Computed values

Compound & System & Method & Remark & Result \\
\hline
formation of SiH$_2$Cl* and Cl* from SiH$_2$Cl$_2$* on the Co/Si-terminated CoSi(100) slab with Co preadsorbed at an areal density of 20.5 nm⁻² & surface cell area 1.17 nm² & harmonic transition-state theory on RPBE//rev-vdW-DF2 & an adsorbed state may be short-lived; the saddle is mainly another motion than the bond's breaking; further bonds break past the saddle & log10 of the backward rate constant in s⁻¹ (300 °C, per site at unit coverages) -7.5 \\
step WF$_6$* + Si* → WF$_5$* + SiF* on the Si-terminated (112) facet of the tetragonal phase of WSi$_2$ & - & harmonic transition-state theory on rev-vdW-DF2 & this method missed its lab check on barriers; the surface itself rearranges; DFT didn't follow the whole path & log10 of the backward rate constant in s⁻¹ (300 °C, per site at unit coverages) -1.1 \\
the reaction Ta(CH3)3Cl2* → Ta(CH3)3Cl* + Cl* on Al-terminated Al3Ta(110) & - & harmonic transition-state theory on RPBE//rev-vdW-DF2 & - & log10 of the backward rate constant in s⁻¹ (300 °C, per site at unit coverages) 0.3; log10 of the reaction probability per collision from the gas (300 °C) -12.1 \\
bimolecular surface reaction of Al(CH$_3$)$_2$ and MoCl$_5$ adsorbates to Al(CH$_3$)$_2$Cl and MoCl$_4$ adsorbates on the (111) face of molybdenum & - & harmonic transition-state theory on rev-vdW-DF2 & this method missed its lab check on barriers; no saddle was found on the path; further bonds break past the saddle & log10 of the backward rate constant in s⁻¹ (300 °C, per site at unit coverages) 7.6 \\
surface reaction SiI(ads) → I(ads) + Si(ads) on Si-terminated t-MoSi$_2$(112), t = tetragonal & - & harmonic transition-state theory on optB88-vdW//rev-vdW-DF2 & the same calculation in rev-vdW-DF2 missed its lab check on barriers & log10 of the backward rate constant in s⁻¹ (300 °C, per site at unit coverages) 6.8 \\
CH$_3$NH$_2$(ads) → CH$_3$NH(ads) + H(ads) on Al-terminated RuAl(100) & - & harmonic transition-state theory on rev-vdW-DF2 & this method missed its lab check on barriers & log10 of the backward rate constant in s⁻¹ (300 °C, per site at unit coverages) 2.7; log10 of the reaction probability per collision from the gas (300 °C) -1.5 \\
reaction Ru(PhEt)(chd)* → Ru(cyclo[C(CHCH3)CHCHCHCHCH])(chd)* + H* on Ru(0001) & PhEt: ethylbenzene, chd: 1,3-cyclohexadiene & harmonic transition-state theory on RPBE//rev-vdW-DF2 & - & log10 of the backward rate constant in s⁻¹ (300 °C, per site at unit coverages) -2.4; log10 of the reaction probability per collision from the gas (300 °C) -11.1 \\
SiH$_3$Br(ads) → SiH$_2$Br(ads) + H(ads) on Si-terminated NbSi$_2$(10$\bar{1}$2) & - & harmonic transition-state theory on rev-vdW-DF2 & this method missed its lab check on barriers; it probably has a faster way to split & log10 of the backward rate constant in s⁻¹ (300 °C, per site at unit coverages) 8.2; log10 of the reaction probability per collision from the gas (300 °C) 0.0 \\
loss of chlorine to the surface, cyclo[CH(SiCl$_3$)CHCHCHCH]* → cyclo[CH(SiCl$_2$)CHCHCHCH]* + Cl*, on Si-terminated C54-TiSi$_2$(111) & - & harmonic transition-state theory on RPBE//rev-vdW-DF2 & - & log10 of the backward rate constant in s⁻¹ (300 °C, per site at unit coverages) 3.8; log10 of the reaction probability per collision from the gas (300 °C) -16.9 \\
RhCl(PF3)2* + AlI2* → Rh(PF3)2* + AlClI2* on RhAl(110) (Al/Rh termination) & - & harmonic transition-state theory on RPBE//rev-vdW-DF2 & a pose with a barely broken bond is lower; only an estimate, as no saddle converged & log10 of the backward rate constant in s⁻¹ (300 °C, per site at unit coverages) 5.8 \\
H scission step BHOC(CH$_3$)(CHC(CH$_3$)(O))* → BOC(CH$_3$)(CHC(CH$_3$)(O))* + H* on the (211) facet of Rh & - & harmonic transition-state theory on rev-vdW-DF2 & this method missed its lab check on barriers & log10 of the backward rate constant in s⁻¹ (300 °C, per site at unit coverages) 6.2 \\
reaction Ir(MeCp)(chd)* → Ir(cyclo[C(CH2)CHCHCHCH])(chd)* + H* on Ir(211) & chd: 1,3-cyclohexadiene & harmonic transition-state theory on RPBE//rev-vdW-DF2 & a pose with a barely broken bond is lower & log10 of the backward rate constant in s⁻¹ (300 °C, per site at unit coverages) -7.1 \\
dissociation of adsorbed Co(CH$_3$C(O)CHC(CH$_2$)O) into adsorbed Co and adsorbed CH$_3$C(O)CHC(CH$_2$)O on Al/Co-terminated CoAl(110) & - & harmonic transition-state theory on RPBE//rev-vdW-DF2 & may include the slab's own magnetism; the program warned about an electronic state; the saddle has no imaginary mode on a rigid slab & log10 of the backward rate constant in s⁻¹ (300 °C, per site at unit coverages) 8.9 \\
transfer of one CH$_3$ group from adsorbed Al(Me-amd)(CH$_3$)$_2$ to the Al/Ni-terminated NiAl(110) surface to leave adsorbed Al(Me-amd)(CH$_3$) & Me-amd: N,N'-dimethylacetamidinate & harmonic transition-state theory on RPBE//rev-vdW-DF2 & - & log10 of the backward rate constant in s⁻¹ (300 °C, per site at unit coverages) 9.3; log10 of the reaction probability per collision from the gas (300 °C) -13.7 \\
AlH$_2$Br_ad → AlH$_2$_ad + Br_ad on Al-terminated γ-TiAl (110) & - & harmonic transition-state theory on RPBE//rev-vdW-DF2 & - & log10 of the backward rate constant in s⁻¹ (300 °C, per site at unit coverages) 11.6; log10 of the reaction probability per collision from the gas (300 °C) 0.0 \\
reaction Ni(iPr-dad)* → Ni* + iPr-dad* on Ni/Si-terminated NiSi(111) & iPr-dad: 1,4-diisopropyl-1,4-diazabutadiene & harmonic transition-state theory on RPBE//rev-vdW-DF2 & the surface itself rearranges; the barrier may be too low, as DFT didn't follow the whole path; the barrier may be far too high, as the path may not begin at the reactant's lowest pose & log10 of the backward rate constant in s⁻¹ (300 °C, per site at unit coverages) 3.5 \\
scission of CH$_3$C(O)CHCCH$_2$* into CH$_3$CCHCCH$_2$* and O* on the (011) face of PtSi terminated by Si (axes b < a < c) & - & harmonic transition-state theory on optB88-vdW//rev-vdW-DF2 & the same calculation in rev-vdW-DF2 missed its lab check on barriers; the surface itself rearranges & log10 of the backward rate constant in s⁻¹ (300 °C, per site at unit coverages) -1.1 \\
reaction Ru(EtCp)2* → Ru(EtCp)* + (EtCp)* on Ru/Si-terminated CsCl-type RuSi(110) & - & harmonic transition-state theory on RPBE//rev-vdW-DF2 & the saddle is mainly another motion than the bond's breaking & log10 of the backward rate constant in s⁻¹ (300 °C, per site at unit coverages) -7.4; log10 of the reaction probability per collision from the gas (300 °C) -31.0 \\
SiI$_3$OCH$_3$(ads) → SiI$_2$OCH$_3$(ads) + I(ads) on Si-terminated TaSi$_2$(10$\bar{1}$2) & - & harmonic transition-state theory on optB88-vdW//rev-vdW-DF2 & the same calculation in rev-vdW-DF2 missed its lab check on barriers; the surface itself rearranges & log10 of the backward rate constant in s⁻¹ (300 °C, per site at unit coverages) -3.4 \\
P2(ads) → 2 P(ads) on mixed-terminated (Al/Ir) IrAl(110) & - & harmonic transition-state theory on optB88-vdW//rev-vdW-DF2 & the same calculation in rev-vdW-DF2 missed its lab check on barriers; no saddle, and the path may rise further & log10 of the backward rate constant in s⁻¹ (300 °C, per site at unit coverages) 11.4 \\
decomposition of surface-bound AlHI to surface-bound AlI and hydrogen adatom on Cu(111) & - & harmonic transition-state theory on optB88-vdW//rev-vdW-DF2 & the same calculation in rev-vdW-DF2 missed its lab check on barriers & log10 of the backward rate constant in s⁻¹ (300 °C, per site at unit coverages) 10.9 \\
the reaction MoO(NH3)Cl2* → MoOCl2* + NH3* on Mo/N-terminated β-Mo2N(001) & - & harmonic transition-state theory on r2SCAN+rVV10//rev-vdW-DF2 & the same calculation in rev-vdW-DF2 missed its lab check on barriers; the program warned about an electronic state & log10 of the backward rate constant in s⁻¹ (300 °C, per site at unit coverages) 7.0 \\
MoOCl$_4$(ads) → MoCl$_4$(ads) + O(ads) on Si-terminated Mo$_5$Si$_3$(110) & - & harmonic transition-state theory on r2SCAN+rVV10//rev-vdW-DF2 & the same calculation in rev-vdW-DF2 missed its lab check on barriers; a bond is so stretched that an adsorbate may be little more than its pieces; it probably has a faster way to split; further bonds break past the saddle & log10 of the backward rate constant in s⁻¹ (300 °C, per site at unit coverages) 0.5 \\